Computed values

1. Ba<sub>4</sub>InReO<sub>8</sub> (Cmmm, no. 65): r²SCAN field gradient Vzz (In) -15.1 ×10²¹ V/m², field gradient's asymmetry (In) 0.05, quadrupole coupling size (In) 282 MHz, highest NQR line (In) 46.9 MHz, field gradient Vzz (Re) -26.5 ×10²¹ V/m², field gradient's asymmetry (Re) 0.39
2. Hf<sub>3</sub>Ni<sub>2</sub>CuZn<sub>3</sub> (P-62m, no. 189): r²SCAN field gradient Vzz (Hf) 12.1 ×10²¹ V/m², field gradient's asymmetry (Hf) 0.11, quadrupole coupling size (Hf) 986 MHz, highest NQR line (Hf) 211 MHz, field gradient Vzz (Ni) 6.88 ×10²¹ V/m², field gradient's asymmetry (Ni) 0.00
3. La<sub>5</sub>Zn<sub>4</sub>Sn (P4/mmm, no. 123): r²SCAN field gradient Vzz (Sn) -14.4 ×10²¹ V/m², field gradient's asymmetry (Sn) 0.00
4. BaBi<sub>2</sub>Ga<sub>2</sub>O<sub>7</sub> (C2, no. 5): r²SCAN field gradient Vzz (Ba) -6.45 ×10²¹ V/m², field gradient's asymmetry (Ba) 0.08, quadrupole coupling size (Ba) 36.8 MHz, highest NQR line (Ba) 18.4 MHz, field gradient Vzz (Bi) -49.7 ×10²¹ V/m², field gradient's asymmetry (Bi) 0.15
5. PbHBrF<sub>2</sub> (P2<sub>1</sub>/m, no. 11): r²SCAN field gradient Vzz (Br) -7.68 ×10²¹ V/m², field gradient's asymmetry (Br) 0.72, quadrupole coupling size (Br) 57.3 MHz, highest NQR line (Br) 31.1 MHz
6. CaMg<sub>2</sub>Au<sub>8</sub> (C2/m, no. 12): r²SCAN field gradient Vzz (Ca) -0.77 ×10²¹ V/m², field gradient's asymmetry (Ca) 0.79, quadrupole coupling size (Ca) 0.758 MHz, highest NQR line (Ca) 0.152 MHz, field gradient Vzz (Mg) 0.51 ×10²¹ V/m², field gradient's asymmetry (Mg) 0.70
7. SrLaON (R3m, no. 160): r²SCAN field gradient Vzz (Sr) -1.48 ×10²¹ V/m², field gradient's asymmetry (Sr) 0.00, quadrupole coupling size (Sr) 10.9 MHz, highest NQR line (Sr) 1.82 MHz, field gradient Vzz (La) 8.23 ×10²¹ V/m², field gradient's asymmetry (La) 0.00
8. NiCu<sub>2</sub>Sn<sub>4</sub> (C2/m, no. 12): r²SCAN field gradient Vzz (Ni) 0.80 ×10²¹ V/m², field gradient's asymmetry (Ni) 0.76, quadrupole coupling size (Ni) 3.12 MHz, highest NQR line (Ni) 1.70 MHz, field gradient Vzz (Cu) 1.14 ×10²¹ V/m², field gradient's asymmetry (Cu) 0.24
9. SrCa<sub>2</sub>B<sub>18</sub> (P4/mmm, no. 123): r²SCAN field gradient Vzz (Sr) 0.04 ×10²¹ V/m², field gradient's asymmetry (Sr) 0.00, quadrupole coupling size (Sr) 0.313 MHz, highest NQR line (Sr) 0.052 MHz, field gradient Vzz (Ca) -0.01 ×10²¹ V/m²
10. C<sub>11</sub>H<sub>19</sub>Cl<sub>2</sub>NO<sub>3</sub>RuS<sub>2</sub> (P-1, no. 2): r2SCAN+rVV10 field gradient Vzz (N) -5.66 ×10²¹ V/m², field gradient's asymmetry (N) 0.15, quadrupole coupling size (N) 2.80 MHz, highest NQR line (N) 2.21 MHz, field gradient Vzz (Ru) 6.42 ×10²¹ V/m², field gradient's asymmetry (Ru) 0.92
11. Nb<sub>4</sub>Ga<sub>2</sub>CN (P-3m1, no. 164): r²SCAN field gradient Vzz (Ga) -13.8 ×10²¹ V/m², field gradient's asymmetry (Ga) 0.00, quadrupole coupling size (Ga) 56.9 MHz, highest NQR line (Ga) 28.5 MHz, field gradient Vzz (C) 0.28 ×10²¹ V/m², field gradient's asymmetry (C) 0.00
12. SrMg<sub>5</sub>Zn<sub>2</sub> (Immm, no. 71): r²SCAN field gradient Vzz (Sr) 4.08 ×10²¹ V/m², field gradient's asymmetry (Sr) 0.13, quadrupole coupling size (Sr) 30.1 MHz, highest NQR line (Sr) 5.01 MHz, field gradient Vzz (Zn) 1.46 ×10²¹ V/m², field gradient's asymmetry (Zn) 0.34